Compound; Space group; Case; Theory; Remark; Result
orthorhombic MgO2Zn; Pmc21, no. 26; Sc_Zn, chemically ordered alloy; DD-RSH-CAM; -; "d_min(Sc–O), q = +1 1.97 Å; scandium displacement from the lattice site in the +1 charge state 0.05 Å"
ferroelectric LiNbO3; R3c; Sc on Nb's site; DD-RSH-CAM; this charge state isn't settled; "d_min(Sc–O), q = -2 2.02 Å; scandium displacement from the lattice site in the -2 charge state 0.06 Å"